Simulation summary

## polar HfO2 with an O3c vacancy next to Al (Δμ(O) = −3 eV)
HSE06 hybrid DFT results
first-electron relaxation energy: 1.18 eV
effective U: 0.237 eV
EB: 1.33 eV